At the collision-limit rate theory on r2SCAN-D4//ωB97X-D3(BJ) level, the gas-phase ligand exchange ZrCl4 + AlH(CH3)2 → ZrHCl3 + Al(CH3)2Cl (remark: not checked against measurements; no saddle was found, and the real rate may be far lower) shows an upper-bound log₁₀[k∞(100 °C)/(cm³ molec⁻¹ s⁻¹)] of -13.1, an upper-bound log₁₀[k∞(200 °C)/(cm³ molec⁻¹ s⁻¹)] of -12.1, an upper-bound log₁₀[k∞(300 °C)/(cm³ molec⁻¹ s⁻¹)] of -11.5 and an upper-bound log₁₀[k∞(400 °C)/(cm³ molec⁻¹ s⁻¹)] of -11.0.
At the collision-limit rate theory on r2SCAN-D4//ωB97X-D3(BJ) level, the gas-phase ligand-exchange reaction YCl3 + AlH3 → YHCl2 + AlH2Cl (remark: not checked against measurements; no saddle was found, and the real rate may be far lower; the pair may be trapped as a complex) shows an upper-bound log₁₀[k∞(100 °C)/(cm³ molec⁻¹ s⁻¹)] of -17.8, an upper-bound log₁₀[k∞(200 °C)/(cm³ molec⁻¹ s⁻¹)] of -15.7, an upper-bound log₁₀[k∞(300 °C)/(cm³ molec⁻¹ s⁻¹)] of -14.2 and an upper-bound log₁₀[k∞(400 °C)/(cm³ molec⁻¹ s⁻¹)] of -13.2.
According to collision-limit rate theory on r2SCAN-D4//ωB97X-D3(BJ), the formation of Al(N(CH3)2)Cl2 and SiH3Cl from AlCl3 and SiH3N(CH3)2 by gas-phase ligand exchange (remark: not checked against measurements; no saddle was found, and the real rate may be far lower; the pair may be trapped as a complex) has an upper-bound log₁₀[k∞(100 °C)/(cm³ molec⁻¹ s⁻¹)] of -11.5, an upper-bound log₁₀[k∞(200 °C)/(cm³ molec⁻¹ s⁻¹)] of -11.1, an upper-bound log₁₀[k∞(300 °C)/(cm³ molec⁻¹ s⁻¹)] of -10.9 and an upper-bound log₁₀[k∞(400 °C)/(cm³ molec⁻¹ s⁻¹)] of -10.8.
According to collision theory for hard spheres 5 Å across, the protonolysis reaction IrCl3(g) + HI(g) → IrCl2I(g) + HCl(g) (remark: not checked against measurements; no saddle was found, and the real rate may be far lower) has an upper-bound log₁₀[k∞(100 °C)/(cm³ molec⁻¹ s⁻¹)] of -9.6, an upper-bound log₁₀[k∞(200 °C)/(cm³ molec⁻¹ s⁻¹)] of -9.6, an upper-bound log₁₀[k∞(300 °C)/(cm³ molec⁻¹ s⁻¹)] of -9.5 and an upper-bound log₁₀[k∞(400 °C)/(cm³ molec⁻¹ s⁻¹)] of -9.5.
According to collision-limit rate theory on CCSD(T)//ωB97X-D3(BJ), the protonolysis reaction AlF3(g) + CH3OH(g) → Al(CH3O)F2(g) + HF(g) (remark: the same calculation in ωB97M-V missed its lab check on rates; no saddle was found, and the real rate may be far lower; the pair may be trapped as a complex) has an upper-bound log₁₀[k∞(100 °C)/(cm³ molec⁻¹ s⁻¹)] of -15.1, an upper-bound log₁₀[k∞(200 °C)/(cm³ molec⁻¹ s⁻¹)] of -13.8, an upper-bound log₁₀[k∞(300 °C)/(cm³ molec⁻¹ s⁻¹)] of -13.0 and an upper-bound log₁₀[k∞(400 °C)/(cm³ molec⁻¹ s⁻¹)] of -12.4.
At the collision-limit rate theory on PBE0-D3(BJ)//ωB97X-D3(BJ) level, the gas-phase insertion AlCl3 + SiCl2 → Al(SiCl3)Cl2 (remark: the same calculation in ωB97M-V missed its lab check on rates; no saddle was found, and the real rate may be far lower; may be far slower at low pressure) shows an upper-bound log₁₀[k∞(100 °C)/(cm³ molec⁻¹ s⁻¹)] of -9.5, an upper-bound log₁₀[k∞(200 °C)/(cm³ molec⁻¹ s⁻¹)] of -9.5, an upper-bound log₁₀[k∞(300 °C)/(cm³ molec⁻¹ s⁻¹)] of -9.4 and an upper-bound log₁₀[k∞(400 °C)/(cm³ molec⁻¹ s⁻¹)] of -9.4.
At the collision-limit rate theory on PW6B95-D3(BJ)//ωB97X-D3(BJ) level, the gas-phase protolysis ZnCl2 + H2O2 → Zn(OOH)Cl + HCl (remark: the same calculation in ωB97M-V missed its lab check on rates; no saddle was found, and the real rate may be far lower) shows an upper-bound log₁₀[k∞(100 °C)/(cm³ molec⁻¹ s⁻¹)] of -21.5, an upper-bound log₁₀[k∞(200 °C)/(cm³ molec⁻¹ s⁻¹)] of -18.8, an upper-bound log₁₀[k∞(300 °C)/(cm³ molec⁻¹ s⁻¹)] of -17.0 and an upper-bound log₁₀[k∞(400 °C)/(cm³ molec⁻¹ s⁻¹)] of -15.7.
At the collision-limit rate theory on PBE0-D3(BJ)//ωB97X-D3(BJ) level, the gas-phase ligand exchange Ti(N(CH3)2)4 + AlH(CH3)2 → TiH(N(CH3)2)3 + Al(N(CH3)2)(CH3)2 (remark: not checked against measurements; no saddle was found, and the real rate may be far lower) shows an upper-bound log₁₀[k∞(100 °C)/(cm³ molec⁻¹ s⁻¹)] of -10.5, an upper-bound log₁₀[k∞(200 °C)/(cm³ molec⁻¹ s⁻¹)] of -10.3, an upper-bound log₁₀[k∞(300 °C)/(cm³ molec⁻¹ s⁻¹)] of -10.1 and an upper-bound log₁₀[k∞(400 °C)/(cm³ molec⁻¹ s⁻¹)] of -10.0.
At the collision theory for hard spheres 5 Å across level, the bimolecular gas-phase insertion step SiF2 + Ga(CH3)3 → Ga(SiF2CH3)(CH3)2 (remark: not checked against measurements; no saddle was found, and the real rate may be far lower; may be far slower at low pressure) shows an upper-bound log₁₀[k∞(100 °C)/(cm³ molec⁻¹ s⁻¹)] of -9.5, an upper-bound log₁₀[k∞(200 °C)/(cm³ molec⁻¹ s⁻¹)] of -9.4, an upper-bound log₁₀[k∞(300 °C)/(cm³ molec⁻¹ s⁻¹)] of -9.4 and an upper-bound log₁₀[k∞(400 °C)/(cm³ molec⁻¹ s⁻¹)] of -9.3.
At the collision-limit rate theory on r2SCAN-D4//ωB97X-D3(BJ) level, the gas-phase ligand-exchange reaction ScCl3 + Al(C2H5)3 → Sc(C2H5)Cl2 + Al(C2H5)2Cl (remark: not checked against measurements; no saddle was found, and the real rate may be far lower; the pair may be trapped as a complex) shows an upper-bound log₁₀[k∞(100 °C)/(cm³ molec⁻¹ s⁻¹)] of -11.4, an upper-bound log₁₀[k∞(200 °C)/(cm³ molec⁻¹ s⁻¹)] of -10.8, an upper-bound log₁₀[k∞(300 °C)/(cm³ molec⁻¹ s⁻¹)] of -10.4 and an upper-bound log₁₀[k∞(400 °C)/(cm³ molec⁻¹ s⁻¹)] of -10.1.
According to collision-limit rate theory on PBE0-D3(BJ)//ωB97X-D3(BJ), the gas-phase reaction HfCl4 + SiH(OSiH3)3 → Hf(Si(OSiH3)3)Cl3 + HCl (second reactant: a molecular model of a hydride; surface modeled: silica) (remark: not checked against measurements; no saddle was found, and the real rate may be far lower; the new group bends back onto the metal, which a surface may not allow; one step's saddle wasn't found in DFT) has an upper-bound log₁₀[k∞(100 °C)/(cm³ molec⁻¹ s⁻¹)] of -39.2, an upper-bound log₁₀[k∞(200 °C)/(cm³ molec⁻¹ s⁻¹)] of -33.1, an upper-bound log₁₀[k∞(300 °C)/(cm³ molec⁻¹ s⁻¹)] of -29.1 and an upper-bound log₁₀[k∞(400 °C)/(cm³ molec⁻¹ s⁻¹)] of -26.3.
According to collision-limit rate theory on PW6B95-D3(BJ)//ωB97X-D3(BJ), the gas-phase ligand exchange Al(CH3CH(CH3)O)(CH3)2 + AlH3 → AlH(CH3)2 + AlH2(CH3CH(CH3)O) (remark: not checked against measurements; no saddle was found, and the real rate may be far lower; the pair may be trapped as a complex) has an upper-bound log₁₀[k∞(100 °C)/(cm³ molec⁻¹ s⁻¹)] of -9.5, an upper-bound log₁₀[k∞(200 °C)/(cm³ molec⁻¹ s⁻¹)] of -9.4, an upper-bound log₁₀[k∞(300 °C)/(cm³ molec⁻¹ s⁻¹)] of -9.3 and an upper-bound log₁₀[k∞(400 °C)/(cm³ molec⁻¹ s⁻¹)] of -9.3.
According to collision theory for hard spheres 5 Å across, the TiCl3 + SiH3Cl abstraction channel of the gas-phase TiCl4 + SiH3 reaction (remark: not checked against measurements; no saddle was found, and the real rate may be far lower) has an upper-bound log₁₀[k∞(100 °C)/(cm³ molec⁻¹ s⁻¹)] of -9.4, an upper-bound log₁₀[k∞(200 °C)/(cm³ molec⁻¹ s⁻¹)] of -9.3, an upper-bound log₁₀[k∞(300 °C)/(cm³ molec⁻¹ s⁻¹)] of -9.3 and an upper-bound log₁₀[k∞(400 °C)/(cm³ molec⁻¹ s⁻¹)] of -9.2.
At the collision theory for hard spheres 5 Å across level, the gas-phase reaction Hf(CH3CH2NCH3)4 + SiH3OH → Hf(CH3CH2NCH3)3(OSiH3) + CH3CH2NHCH3 (second reactant: a molecular model of a lone silanol, in its smallest model; surface modeled: silica) (remark: not checked against measurements; no saddle was found, and the real rate may be far lower) shows an upper-bound log₁₀[k∞(100 °C)/(cm³ molec⁻¹ s⁻¹)] of -9.5, an upper-bound log₁₀[k∞(200 °C)/(cm³ molec⁻¹ s⁻¹)] of -9.4, an upper-bound log₁₀[k∞(300 °C)/(cm³ molec⁻¹ s⁻¹)] of -9.4 and an upper-bound log₁₀[k∞(400 °C)/(cm³ molec⁻¹ s⁻¹)] of -9.3.
At the collision theory for hard spheres 5 Å across level, the gas-phase reaction CH3C(O)OH + Si(O)(OSiH3)2 → Si(OH)(OSiH3)2(OC(O)(CH3)) (second reactant: a molecular model of a silanone, which is an Si=O; surface modeled: silica) (remark: not checked against measurements; no saddle was found, and the real rate may be far lower) shows an upper-bound log₁₀[k∞(100 °C)/(cm³ molec⁻¹ s⁻¹)] of -9.5, an upper-bound log₁₀[k∞(200 °C)/(cm³ molec⁻¹ s⁻¹)] of -9.4, an upper-bound log₁₀[k∞(300 °C)/(cm³ molec⁻¹ s⁻¹)] of -9.4 and an upper-bound log₁₀[k∞(400 °C)/(cm³ molec⁻¹ s⁻¹)] of -9.3.
At the collision theory for hard spheres 5 Å across level, the gas-phase ligand-exchange reaction Ga(C2H5)3 + AlH3 → GaH(C2H5)2 + AlH2(C2H5) (remark: not checked against measurements; no saddle was found, and the real rate may be far lower) shows an upper-bound log₁₀[k∞(100 °C)/(cm³ molec⁻¹ s⁻¹)] of -9.4, an upper-bound log₁₀[k∞(200 °C)/(cm³ molec⁻¹ s⁻¹)] of -9.3, an upper-bound log₁₀[k∞(300 °C)/(cm³ molec⁻¹ s⁻¹)] of -9.3 and an upper-bound log₁₀[k∞(400 °C)/(cm³ molec⁻¹ s⁻¹)] of -9.2.